DFT results

| Formula | System | Functional | Remark | Electromechanical coupling kt² [%] |
|---|---|---|---|---|
| wurtzite Al0.75Sc0.25N with Ga on 8.33% of the cation sites | stress-free, one quasi-random Al32Sc12Ga4N48 cell | PBEsol | the same calculation in r2SCAN+rVV10 missed its lab check | 15.7 |
| Ga-doped wurtzite Al₀.₆₇Sc₀.₃₃N with Ga on 8.33% of cation sites | (0001) film at 0% biaxial strain, one quasi-random Al28Sc16Ga4N48 cell | r2SCAN | the same calculation in r2SCAN+rVV10 missed its lab check | 18.2 |
| Gd-doped wurtzite AlN with Gd on 8.33% of cation sites | (0001) film at -1% biaxial strain, one quasi-random Al44Gd4N48 cell | r2SCAN | the same calculation in r2SCAN+rVV10 missed its lab check | 5.6 |
| wurtzite-structure AlN containing 12.5 at.% indium and 12.5 at.% lanthanum relative to total cations | stress-free, one quasi-random Al36In6La6N48 cell | LDA | the same calculation in r2SCAN+rVV10 missed its lab check | 7.5 |
| Sc-doped wurtzite GaN with Sc on 8.33% of cation sites | (0001) film at -3% biaxial strain, one quasi-random Ga44Sc4N48 cell | r2SCAN+rVV10 | not checked against measurements | 0.6 |
| wurtzite Al₀.₇₅Sc₀.₂₅N:Zn (6.25% of cation sites) with compensating N vacancies (2.08% of N sites) | stress-free, one quasi-random Al33Sc12Zn3N47 cell | PBEsol | the same calculation in r2SCAN+rVV10 missed its lab check | 15.9 |
| wurtzite-structure Al₀.₇₅Sc₀.₂₅N containing 2.08 at.% zinc and 2.08 at.% zirconium relative to total cations | stress-free, one quasi-random Al34Sc12ZrZnN48 cell | r2SCAN | the same calculation in r2SCAN+rVV10 missed its lab check | 14.5 |
| wurtzite GaN with zirconium substituted on 6.25% of cation sites and a compensating cation-vacancy concentration of 2.08% of cation sites | stress-free, one quasi-random Ga44Zr3N48 cell | LDA | not checked against measurements | 2.5 |
| wurtzite GaN with Sc on 41.7% of the cation sites | (0001) film at +1% biaxial strain, one quasi-random Ga28Sc20N48 cell | r2SCAN | not checked against measurements | 18.2 |
| wurtzite AlN with Ca on 4.17% of the cation sites and O on 4.17% of the anion sites | stress-free, one quasi-random Al46Ca2N46O2 cell | r2SCAN | the same calculation in r2SCAN+rVV10 missed its lab check | 7.6 |
| Lu-doped wurtzite GaN with Lu on 33.3% of cation sites | (0001) film at -1% biaxial strain, one quasi-random Ga32Lu16N48 cell | r2SCAN | not checked against measurements | 6.5 |
| Y-doped wurtzite GaN with Y on 33.3% of cation sites | (0001) film at -1% biaxial strain, one quasi-random Ga32Y16N48 cell | PBEsol | not checked against measurements | 8.6 |
| Lu-doped wurtzite Al₀.₆₇Sc₀.₃₃N with Lu on 4.17% of cation sites | stress-free, one quasi-random Al30Sc16Lu2N48 cell | r2SCAN | the same calculation in r2SCAN+rVV10 missed its lab check | 21.2 |
| wurtzite-structure AlN containing 2.08 at.% lithium and 4.17 at.% hafnium relative to total cations | stress-free, one quasi-random Al45Hf2LiN48 cell | PBEsol | the same calculation in r2SCAN+rVV10 missed its lab check | 10.1 |
| wurtzite-structure GaN containing 12.5 at.% lithium and 12.5 at.% tantalum relative to total cations | stress-free, one quasi-random Ga36Li6Ta6N48 cell | PBEsol | not checked against measurements; the gap is narrow, which makes responses unsure; functionals disagree widely | 0.2 |
| wurtzite Al0.75Sc0.25N with Zr on 6.25% of the cation sites and compensating vacancies on 2.08% of the cation sites | (0001) film at 0% biaxial strain, one quasi-random Al32Sc12Zr3N48 cell | r2SCAN+rVV10 | this method missed its lab check | 19.8 |
| In-doped wurtzite GaN with In on 16.7% of cation sites | (0001) film at -3% biaxial strain, one quasi-random Ga40In8N48 cell | r2SCAN | not checked against measurements | 0.6 |
| wurtzite-structure AlN containing 16.7 at.% magnesium and 16.7 at.% hafnium relative to total cations | (0001) film at +1% biaxial strain, one quasi-random Al32Mg8Hf8N48 cell | r2SCAN+rVV10 | this method missed its lab check | 24.4 |
| wurtzite AlN with Zn on 16.7% of the cation sites and Ti on 16.7% of the cation sites | (0001) film at -3% biaxial strain, one quasi-random Al32Zn8Ti8N48 cell | PBEsol | the same calculation in r2SCAN+rVV10 missed its lab check | 2.2 |
| wurtzite ZnO with hafnium substituted on 4.17% of cation sites and a compensating cation-vacancy concentration of 4.17% of cation sites | stress-free, one quasi-random Zn44Hf2O48 cell | r2SCAN+rVV10 | not checked against measurements | 8.9 |
| wurtzite GaN with Sc on 50% of the cation sites, with the dopants confined to every second basal plane | stress-free, Ga24Sc24N48 cell | HSE06 | not checked against measurements | 9.1 |
| wurtzite AlN with Mg on 8.33% of the cation sites and Hf on 8.33% of the cation sites | (0001) film at 0% biaxial strain, one quasi-random Al40Mg4Hf4N48 cell | PBEsol | the same calculation in r2SCAN+rVV10 missed its lab check | 12.3 |
| wurtzite AlN with Ge on 18.8% of the cation sites and compensating vacancies on 6.25% of the cation sites | stress-free, one quasi-random Al36Ge9N48 cell | r2SCAN | the same calculation in r2SCAN+rVV10 missed its lab check | 6.1 |
| Lu-doped wurtzite Al₀.₆₇Sc₀.₃₃N with Lu on 16.7% of cation sites | stress-free, one quasi-random Al24Sc16Lu8N48 cell | r2SCAN+rVV10 | this method missed its lab check | 31.8 |
| wurtzite-structure ZnO containing 4.17 at.% sodium and 4.17 at.% scandium relative to total cations | stress-free, one quasi-random Zn44Na2Sc2O48 cell | LDA | not checked against measurements | 9.5 |
| wz-ZnO | stress-free | r2SCAN | not checked against measurements | 7.8 |
| wurtzite AlN with P on 4.17% of the anion sites | stress-free, Al48P2N46 cell | r2SCAN | the same calculation in r2SCAN+rVV10 missed its lab check | 6.3 |
| wurtzite-structure ZnO containing 4.17 at.% lithium and 4.17 at.% indium relative to total cations | stress-free, one quasi-random Zn44Li2In2O48 cell | HSE06 | not checked against measurements | 8.3 |
| Y-doped wurtzite Al₀.₇₅Sc₀.₂₅N with Y on 8.33% of cation sites | (0001) film at -1% biaxial strain, one quasi-random Al32Sc12Y4N48 cell | LDA | the same calculation in r2SCAN+rVV10 missed its lab check | 17.2 |
| wurtzite-structure GaN containing 8.33 at.% calcium and 8.33 at.% hafnium relative to total cations | stress-free, one quasi-random Ga40Ca4Hf4N48 cell | LDA | not checked against measurements | 4.0 |
| wurtzite AlN with Sc on 27.1% of the cation sites | (0001) film at 0% biaxial strain, one quasi-random Al35Sc13N48 cell | r2SCAN | the same calculation in r2SCAN+rVV10 missed its lab check | 15.2 |
| wurtzite-structure AlN containing 8.33 at.% magnesium and 4.17 at.% tantalum relative to total cations | stress-free, one quasi-random Al42Mg4Ta2N48 cell | LDA | the same calculation in r2SCAN+rVV10 missed its lab check | 11.0 |